Task: estimate the DFT-PBEsol result for the (110) Ni<sub>5</sub>Fe surface in No. 47 (4.0 Å film).
Answer: surface energy 2.29 J/m^2

Q: What does DFT-r2SCAN give for the (100) TaZrN<sub>3</sub> surface in No. 62 (11.4 Å film)?
A: The surface energy is 1.22 J/m^2.

Q: What does r²SCAN+SOC give for the (100) BiPd<sub>2</sub>Ca<sub>2</sub> surface in No. 15 (9.7 Å film) (remark: doubtful: it includes the strain energy of another functional's geometry)?
A: The surface energy is 0.80 J/m^2.

Task: estimate the DFT-r2SCAN result for Pb<sub>2</sub>Sn<sub>2</sub>Ir in No. 30.
Answer: average nearest-neighbor distance around Pb (CN = 2) 2.908 Å

Task: estimate the DFT-PBEsol result for a neutral Hf vacancy in HfSnS2 in R-3m (36-atom cell).
Answer: average outward displacement of the defect's nearest neighbors -0.025 Å and maximum displacement of a host atom from its unrelaxed position 0.217 Å

Q: What does r²SCAN+SOC give for Ir2ZnGa in Cmmm?
A: The theoretical band gap is 0.00 eV.

Q: What does BEEF-vdW give for ZrHf<sub>4</sub>C<sub>4</sub>N in No. 160?
A: The density of states N(E) averaged over approximately E<sub>F</sub> ± 0.4 eV is 0.155 states/eV per atom.

Q: What does r²SCAN+D3(BJ)-ATM give for an In<sub>Si</sub> center in ZrHf<sub>2</sub>SiC<sub>4</sub> in No. 156 (1 in 4)?
A: The net spin magnetisation per cell is 0.923 μB and the maximum atom-resolved spin moment is 0.218 μB.

Q: What does EAM (force field) give for L12 NiFe<sub>3</sub> in No. 221?
A: The volume per atom is 11.6 Å^3/atom.

Task: estimate the DFT-r2SCAN result for the (100) surface of TaNbWSi6 in Fmm2 (6.9 Å film).
Answer: electron work function 4.07 eV

Task: estimate the DFT (LDA) result for a Se<sub>Nb</sub> center in rhombohedral potassium niobate (1 in 9).
Answer: net spin magnetisation per cell 1 μB and maximum atom-resolved spin moment 0.205 μB

Q: What does DFT (LDA) give for Cu<sub>2</sub>MgCaP<sub>2</sub> in No. 164?
A: The theoretical band gap is 0.00 eV.

Q: What does DFT-r2SCAN give for the (001) surface of Hf2Au3 in P4/nmm (14.9 Å film)?
A: The theoretical band gap is 0.00 eV.

Q: What does DFT-r2SCAN give for the (001) surface of Ca2MoN3 in P-1 (11.8 Å film)?
A: The E<sub>vac</sub> − E<sub>CBM</sub> is 2.76 eV.

Task: estimate the DFT-r2SCAN result for Al<sub>2</sub>IrLa in No. 160.
Answer: unit-cell parameter a 4.364 Å and unit-cell edge length c 16.01 Å

Q: What does DFT-HSE06 give for the (100) GaIn<sub>2</sub>Sc<sub>2</sub>N<sub>5</sub> surface in No. 12 (9.2 Å film) (remark: doubtful)?
A: The electron work function is 5.24 eV.

Q: What does DFT-HSE06 give for GaRhIr<sub>5</sub>Mo in No. 47?
A: The volume per atom is 14.0 Å^3/atom.

Task: estimate the DFT-PBEsol result for a (100)-oriented slab of In<sub>8</sub>Zn (about 10 Å thick ({110} on the underlying cubic axes), with Hg for the outermost In).
Answer: density of states N(E) averaged over approximately E<sub>F</sub> ± 0.2 eV 0.379 states/eV per atom

Q: What does DFT-r2SCAN give for a Mo<sub>P</sub> center in CuPN<sub>2</sub> in No. 122 (10% Mo)?
A: The net spin magnetisation per cell is 1 μB.

Q: What does SevenNet-0 (machine-learned potential) give for AgCuSc<sub>2</sub>O<sub>4</sub> in No. 12?
A: The shear sound speed (polycrystalline) is 2.701 km/s and the Debye temperature from elastic wave velocities is 379.4 K.

Task: estimate the EV93 result for the (11-20) MnLiKCl<sub>6</sub> surface in No. 149 (12.5 Å film).
Answer: maximum atom-resolved spin moment 2.970 μB

Task: estimate the rVV10 result for a Gd<sub>Hf</sub> center in CdI2-type hafnium disulfide (1 in 9).
Answer: unit-cell parameter a 3.717 Å, unit-cell edge length c 5.760 Å, mean distance between the dopant and its 6 nearest neighbours 2.726 Å and ΔV<sub>atom</sub>/V<sub>atom</sub> 1.085 %

Q: What does HISS give for the (100) Al<sub>4</sub>Ca surface in No. 139 (4.3 Å film) (remark: doubtful: it includes the strain energy of another functional's geometry)?
A: The surface energy is 0.93 J/m^2.

Q: What does DFT-r2SCAN give for a neutral V<sub>In</sub> center (site 1 of 6) in AlIn<sub>6</sub>P<sub>5</sub>Sb<sub>2</sub> in No. 160 (42-atom cell)?
A: The average outward displacement of the defect's nearest neighbors is -0.683 Å and the maximum displacement of a host atom from its unrelaxed position is 2.438 Å.